Formula & System & Method & Remark & Result \\
\hline
elementary step cyclo[C(CH2CO)CHCHCHCH]* → cyclo[C(CH2C)CHCHCHCH]* + O* on the Ir(100) surface & - & harmonic transition-state theory on rev-vdW-DF2 & this method missed its lab check on barriers & log₁₀ of the forward rate constant kf (s⁻¹) at 200 °C 4.2; log₁₀ of the forward rate constant kf (s⁻¹) at 300 °C 5.7; log₁₀ of the forward rate constant kf (s⁻¹) at 400 °C 6.8; common logarithm of the rate constant of the back reaction in s⁻¹ per site, at 300 °C and unit coverages 5.6 \\
elementary step Si(CH3)(OC(CH3)(CHC(CH3)(O)))* → SiOC(CH3)(CHC(CH3)(O))* + CH3* over Pt(111) & - & harmonic transition-state theory on r2SCAN+rVV10//rev-vdW-DF2 & the same calculation in rev-vdW-DF2 missed its lab check on barriers; the barrier may be too low, as DFT didn't follow the whole path & log₁₀ of the forward rate constant kf (s⁻¹) at 200 °C -1.0; log₁₀ of the forward rate constant kf (s⁻¹) at 300 °C 1.3; log₁₀ of the forward rate constant kf (s⁻¹) at 400 °C 2.9; common logarithm of the rate constant of the back reaction in s⁻¹ per site, at 300 °C and unit coverages 5.8 \\
surface reaction SiHI3_ads → SiI3_ads + H_ads on tetragonal MoSi2(110) terminated by both Mo and Si atoms & - & harmonic transition-state theory on RPBE//rev-vdW-DF2 & it probably has a faster way to split & log₁₀ of the forward rate constant kf (s⁻¹) at 200 °C 9.2; log₁₀ of the forward rate constant kf (s⁻¹) at 300 °C 10.0; log₁₀ of the forward rate constant kf (s⁻¹) at 400 °C 10.5; common logarithm of the rate constant of the back reaction in s⁻¹ per site, at 300 °C and unit coverages 6.8; reactive sticking coefficient at 300 °C (log10) 0.0 \\
reaction Cu(vtms)* → Cu* + vtms* on Al/Cu-terminated θ-CuAl2(101) & vtms: vinyltrimethylsilane, SiC5H12 & harmonic transition-state theory on r2SCAN+rVV10//rev-vdW-DF2 & the same calculation in rev-vdW-DF2 missed its lab check on barriers; the saddle has no imaginary mode on a rigid slab & log₁₀ of the forward rate constant kf (s⁻¹) at 200 °C 6.7; log₁₀ of the forward rate constant kf (s⁻¹) at 300 °C 7.6; log₁₀ of the forward rate constant kf (s⁻¹) at 400 °C 8.3; common logarithm of the rate constant of the back reaction in s⁻¹ per site, at 300 °C and unit coverages 8.0 \\
reaction SiH3N(CH3)2* → N(CH3)2* + SiH3* on Ni-terminated δ-Ni2Si(100) (axes b < a < c) precovered with 22.9 Ni per nm² & 1.05 nm² surface supercell & harmonic transition-state theory on optB88-vdW//rev-vdW-DF2 & the same calculation in rev-vdW-DF2 missed its lab check on clean surfaces' barriers; a pose with a barely broken bond is lower; an adsorbed state may be short-lived; it may split as it lands; may be too fast, as any rise to the separated fragments isn't counted & log₁₀ of the forward rate constant kf (s⁻¹) at 200 °C 1.1; log₁₀ of the forward rate constant kf (s⁻¹) at 300 °C 3.1; log₁₀ of the forward rate constant kf (s⁻¹) at 400 °C 4.5 \\
MoOF4* → MoOF3* + F* on Mo(110) already carrying 14.3 × 10¹⁴ Al adatoms/cm² & 1.12 nm² surface supercell & harmonic transition-state theory on optB88-vdW//rev-vdW-DF2 & the same calculation in rev-vdW-DF2 missed its lab check on clean surfaces' barriers; an adsorbed state may be short-lived; it may split as it lands; may be too fast, as any rise to the separated fragments isn't counted & log₁₀ of the forward rate constant kf (s⁻¹) at 200 °C 9.7; log₁₀ of the forward rate constant kf (s⁻¹) at 300 °C 10.3; log₁₀ of the forward rate constant kf (s⁻¹) at 400 °C 10.7 \\
the reaction Rh(acac)(cod)* → Rh(cyclo[CCH2CH2CHCHCH2CH2CH])(acac)* + H* on Rh(211) precovered with 5.6 CH3 per nm² & 1.78 nm² cell, acac: acetylacetonate, cod: 1,5-cyclooctadiene & harmonic transition-state theory on r2SCAN+rVV10//rev-vdW-DF2 & the same calculation in rev-vdW-DF2 missed its lab check on clean surfaces' barriers; the slab's lower magnetic state isn't used; may be too fast, as any rise to the separated fragments isn't counted & log₁₀ of the forward rate constant kf (s⁻¹) at 200 °C 9.2; log₁₀ of the forward rate constant kf (s⁻¹) at 300 °C 9.9; log₁₀ of the forward rate constant kf (s⁻¹) at 400 °C 10.3; log10 of the reactive sticking coefficient at 300 °C, neglecting site blocking by the layer 0.0 \\
the reaction Ti(N(CH3)2)2Cl2* → Ti(N(CH3)2)2Cl* + Cl* on Si-terminated C54-TiSi2(111) precovered with 13.9 H per nm² & 1.36 nm² cell & harmonic transition-state theory on optB88-vdW//rev-vdW-DF2 & the same calculation in rev-vdW-DF2 missed its lab check on clean surfaces' barriers; the surface itself rearranges; may include a further rebuilding of the surface; may be too fast, as any rise to the separated fragments isn't counted & log₁₀ of the forward rate constant kf (s⁻¹) at 200 °C 1.5; log₁₀ of the forward rate constant kf (s⁻¹) at 300 °C 3.3; log₁₀ of the forward rate constant kf (s⁻¹) at 400 °C 4.6 \\
Ru(CH2CHCHCH2)(CO)3* → Ru(CH2CHCHCH)(CO)3* + H* on Ru(0001) & - & harmonic transition-state theory on RPBE//rev-vdW-DF2 & a ligand is bound by another atom than usual & log₁₀ of the forward rate constant kf (s⁻¹) at 200 °C 10.8; log₁₀ of the forward rate constant kf (s⁻¹) at 300 °C 11.3; log₁₀ of the forward rate constant kf (s⁻¹) at 400 °C 11.6; common logarithm of the rate constant of the back reaction in s⁻¹ per site, at 300 °C and unit coverages 7.7 \\
the reaction NH3* + O* → NH2* + OH* on Al/Ru-terminated RuAl(110) & - & harmonic transition-state theory on optB88-vdW//rev-vdW-DF2 & the same calculation in rev-vdW-DF2 missed its lab check on barriers; the barrier may be too low, as DFT didn't follow the whole path & common logarithm of the rate constant of the forward reaction in s⁻¹ per site, at 200 °C and unit coverages 1.0; common logarithm of the rate constant of the forward reaction in s⁻¹ per site, at 300 °C and unit coverages 2.9; common logarithm of the rate constant of the forward reaction in s⁻¹ per site, at 400 °C and unit coverages 4.2; common logarithm of the rate constant of the back reaction in s⁻¹ per site, at 300 °C and unit coverages 6.8 \\
reaction Ni(CH2CHCH2)(Cp)* → Ni(Cp)* + CH2CHCH2* on Ni/Si-terminated NiSi(111) precovered with 2.6 Si per nm² & 1.16 nm² surface supercell & harmonic transition-state theory on optB88-vdW//rev-vdW-DF2 & the same calculation in rev-vdW-DF2 missed its lab check on clean surfaces' barriers; may be too fast, as any rise to the separated fragments isn't counted & log₁₀ of the forward rate constant kf (s⁻¹) at 200 °C 8.0; log₁₀ of the forward rate constant kf (s⁻¹) at 300 °C 8.9; log₁₀ of the forward rate constant kf (s⁻¹) at 400 °C 9.6 \\
reaction CH2OH* → CH2* + OH* on Al/Cu-terminated η2-CuAl(001) (axes b < c < a) & - & harmonic transition-state theory on rev-vdW-DF2 & this method missed its lab check on barriers & log₁₀ of the forward rate constant kf (s⁻¹) at 200 °C 7.5; log₁₀ of the forward rate constant kf (s⁻¹) at 300 °C 8.7; log₁₀ of the forward rate constant kf (s⁻¹) at 400 °C 9.5; common logarithm of the rate constant of the back reaction in s⁻¹ per site, at 300 °C and unit coverages -2.0 \\
scission of CH3NH2* into CH3* and NH2* on Al-terminated ZrAl3 (110) in the D0₂₃ (ZrAl3-type) structure & - & harmonic transition-state theory on r2SCAN+rVV10//rev-vdW-DF2 & the same calculation in rev-vdW-DF2 missed its lab check on barriers & log₁₀ of the forward rate constant kf (s⁻¹) at 200 °C -2.8; log₁₀ of the forward rate constant kf (s⁻¹) at 300 °C 0.2; log₁₀ of the forward rate constant kf (s⁻¹) at 400 °C 2.3; common logarithm of the rate constant of the back reaction in s⁻¹ per site, at 300 °C and unit coverages -11.9; reactive sticking coefficient at 300 °C (log10) -6.0 \\
the reaction Al(CH2CHCH2)(C2H5)* → Al(CH2CHCH2)* + C2H5* on Al-terminated NiAl(100) & - & harmonic transition-state theory on RPBE//rev-vdW-DF2 & the barrier may be far too high, as the path may not begin at the reactant's lowest pose & log₁₀ of the forward rate constant kf (s⁻¹) at 200 °C -1.1; log₁₀ of the forward rate constant kf (s⁻¹) at 300 °C 1.2; log₁₀ of the forward rate constant kf (s⁻¹) at 400 °C 2.8; common logarithm of the rate constant of the back reaction in s⁻¹ per site, at 300 °C and unit coverages 1.8 \\
surface step SiN(CH3)2* + H* → HN(CH3)2* + Si* over Co/Si-terminated CoSi2(110) & - & harmonic transition-state theory on rev-vdW-DF2 & this method missed its lab check on barriers; the saddle is only one stage's, and another may be higher; DFT didn't follow the whole path & common logarithm of the rate constant of the forward reaction in s⁻¹ per site, at 200 °C and unit coverages -0.9; common logarithm of the rate constant of the forward reaction in s⁻¹ per site, at 300 °C and unit coverages 1.6; common logarithm of the rate constant of the forward reaction in s⁻¹ per site, at 400 °C and unit coverages 3.3; common logarithm of the rate constant of the back reaction in s⁻¹ per site, at 300 °C and unit coverages 6.8 \\
splitting of surface-bound WOF into adsorbed WF and one oxygen adatom on the silicon-terminated (112) face of tetragonal WSi2 precovered with 9.6 fluorine atoms per square nanometer & 1.24 nm² surface supercell & harmonic transition-state theory on optB88-vdW//rev-vdW-DF2 & the same calculation in rev-vdW-DF2 missed its lab check on clean surfaces' barriers; the surface itself rearranges; the layer rearranges into a higher form than its reference, and a lower one may exist; the barrier may be too high, as the path starts above the reactants' lowest state; may include a further rebuilding of the surface & log₁₀ of the forward rate constant kf (s⁻¹) at 200 °C -4.2; log₁₀ of the forward rate constant kf (s⁻¹) at 300 °C -1.2; log₁₀ of the forward rate constant kf (s⁻¹) at 400 °C 1.0 \\